Computed values

We ran r2SCAN+rVV10 on Mn1 Se3 Ti1 (P2_1/m, #11) and found that its mean spins with what they induce (Mn) is 5 μB. When RbGdMo2O8 (P-3m1) is calculated with r²SCAN, the volume is 20.2 Å³/atom.